Computed values

Al1 Ga2 In2 P5 (R3m, rhombohedral), 0.5 GPa / PBE+D3(BJ) / electron band mass: 0.10 m₀
Br4 Mg1 Zn1 (Cmmm, orthorhombic) / RPBE / electron band mass: 0.31 m₀
In2 N4 Sc1 Y1 (Fmmm, orthorhombic) / DFT (PBE) / electron band mass: 0.19 m₀
Al2 Ca1 O6 Zr1 (P4/mmm, tetragonal) / PW91 / electron band mass: 0.62 m₀
Cd1 Ge1 O4 Zn1 (Imma, orthorhombic) / PBE+D3(BJ) / electron band mass: 0.20 m₀
O3 Si1 Zn1 (R32, rhombohedral) / PBE+D3(BJ) / electron band mass: 0.31 m₀
Al3 Ga1 Mg2 O8 (Cm, monoclinic), under uniaxial strain of +1.5% in the [010] direction, other dimensions fixed / PBEsol+D3 / electron band mass: 0.33 m₀
monoclinic HfO2 (P21/c), +1.2% biaxial strain in the (001) plane / r2SCAN meta-GGA / electron band mass: 1.41 m₀
CsLiTaNbO6 (R3m) / PW91 / electron band mass: 1.03 m₀
Ge1 Si7 (Pmm2, orthorhombic), +3% shear deformation between [100] and [010] / DFT (PBEsol) (remark: doubtful: the gap is so narrow that the bands may be inverted) / electron band mass: 0.27 m₀
Ge3Si3N8 (C2), -1% biaxial strain in the (100) plane / DFT (PBE) / electron band mass: 0.41 m₀
cubic perovskite RbZnF$_3$ (Pm$\bar{3}$m, cubic), -1% equibiaxial strain in (110) / DFT (PBEsol) / electron band mass: 0.42 m₀
Al4 S1 Se3 (P3m1, trigonal) / PBE+D3(BJ) / electron band mass: 0.48 m₀
H2ZnSO5 (P-1), -3.6% biaxial strain in the (100) plane, other dimensions held / PBEsol+D3(BJ) (remark: doubtful: the differences between the cells may be largely numerical noise or rounding) / electron band mass: 0.47 m₀
zinc-blende GaAs (F-43m), at 3 GPa / DFT (PBEsol) / electron band mass: 0.04 m₀; vs lab value: GaAs (F-43m) at ambient pressure: electron mass 0.067 m_e (bulk)
Na2TiO3 (C2/c), -0.5% uniaxial strain along [001] / DFT (PBEsol) (remark: doubtful) / electron band mass: 2.55 m₀
Na2 O4 Si1 Zn1 (Pc, monoclinic), +2.4% equibiaxial strain in (001) / r2SCAN meta-GGA / electron band mass: 0.43 m₀
O4 Ta1 Y1 (I$\bar{4}$m2, tetragonal) / DFT (PBE) (remark: doubtful) / electron band mass: 0.50 m₀
Al1 Ga3 In2 P6 (Cm, monoclinic) / DFT (PBEsol) / electron band mass: 0.15 m₀
Bi2 Sc4 Se1 Te8 (Cm, monoclinic) / r2SCAN+rVV10 (remark: doubtful) / electron band mass: 0.59 m₀
C1 O6 Si2 (C2, monoclinic) / AM05 / electron band mass: 0.62 m₀
Ge2 N4 Si1 (Cc, monoclinic), -0.5% equibiaxial strain in (001) / DFT (PBEsol) / electron band mass: 0.30 m₀
Ge1 Si4 (R3m, rhombohedral), +3% uniaxial deformation along [0001] / SCAN / electron band mass: 0.28 m₀
Al1 Cu2 In1 Se4 (P$\bar{3}$m1, trigonal) / DFT (PBE) / electron band mass: 0.13 m₀
Y6InGaN8 (C2/m), +1.6% uniaxial strain along [010], other dimensions held / DFT-LDA / electron band mass: 0.32 m₀
Al1 Cl3, nanosheet / GLLB-SC / electron band mass: 1.39 m₀
O8 Se1 Sn1 Te1 (P3m1, trigonal), same cell size and shape as SnMoTeO$_8$ / DFT (PBE) / electron band mass: 0.33 m₀
Ge1 Mg2 O6 Si1 (Cc, monoclinic), +3% shear deformation between [100] and [010] / RPBE / electron band mass: 0.46 m₀
Al1 As2 Ga2 P1 (P3m1, trigonal) / DFT-LDA / electron band mass: 0.07 m₀
AgAlO2 (P63/mmc) / PBEsol+D3(BJ) / electron band mass: 0.50 m₀
Ge1 O8 Si2 Sn1 (Pmmm, orthorhombic), +1.5% shear deformation between [100] and [001] / RPBE / electron band mass: 0.28 m₀
t-ZrO$_2$, -0.5% uniaxial deformation along [001] / PW91 / electron band mass: 0.76 m₀